Calculated properties

bare Mo(110), reaction MoO2Cl2 → MoO2Cl* + Cl* at a full inhibitor layer of HCOOH (bound by HCOOH → CHO2* + ½ H2; 7.2 per nm²), less one molecule per cell,, 1.54 nm² cell | r2SCAN+rVV10 | reacting Mo-Cl distance at the transition state (shorter of two) 2.44 Å | reacting Mo-Cl distance at the transition state (longer of two) 2.63 Å